{"compound": "BiSiTe3", "space_group": "P-31m", "method": "strained cells' stresses (r2SCAN+rVV10)", "longitudinal modulus used as AMSET input [GPa]": 40}
{"compound": "AgIn5Te8", "space_group": "P-42m", "method": "strained cells' stresses (r2SCAN+rVV10)", "longitudinal modulus used as AMSET input [GPa]": 49}
{"compound": "Ge2SeS", "space_group": "P-1", "method": "strained cells' stresses (r2SCAN+rVV10)", "longitudinal modulus used as AMSET input [GPa]": 58}
{"compound": "AuSbSe", "space_group": "Pca21", "method": "strained cells' stresses (r2SCAN+D4)", "longitudinal modulus used as AMSET input [GPa]": 55}
{"compound": "BiAlTeO6", "space_group": "P312", "system": "temperature: 900, carriers: electrons, doping: 19", "method": "r2SCAN", "longitudinal modulus used as AMSET input [GPa]": 259}
{"compound": "sulvanite Cu3NbTe4", "space_group": "P-43m", "system": "temperature: 600, bands: hse06, carriers: holes, doping: 19", "method": "strained cells' stresses (r2SCAN)", "longitudinal modulus used as AMSET input [GPa]": 65}
{"compound": "Bi4Se3S3", "space_group": "Pmc21", "method": "strained cells' stresses (r2SCAN+rVV10)", "longitudinal modulus used as AMSET input [GPa]": 58}
{"compound": "Na2ZnSiO4 (sodium zinc orthosilicate)", "space_group": "Pc", "method": "strained cells' stresses (r2SCAN)", "longitudinal modulus used as AMSET input [GPa]": 132}
{"compound": "SnWO4", "space_group": "Pnna", "method": "strained cells' stresses (r2SCAN)", "longitudinal modulus used as AMSET input [GPa]": 140}
{"compound": "CdSb-type zinc monoarsenide", "system": "temperature: 600, carriers: electrons, doping: 19", "method": "strained cells' stresses (r2SCAN+rVV10)", "longitudinal modulus used as AMSET input [GPa]": 136}
{"compound": "AsSe2", "space_group": "P21", "system": "temperature: 600, carriers: holes, doping: 19", "method": "strained cells' stresses (r2SCAN+rVV10)", "longitudinal modulus used as AMSET input [GPa]": 33}
{"compound": "Li2Si2O5 (lithium disilicate)", "space_group": "Ccc2", "system": "temperature: 300, carriers: electrons, doping: 19", "method": "r2SCAN", "longitudinal modulus used as AMSET input [GPa]": 153}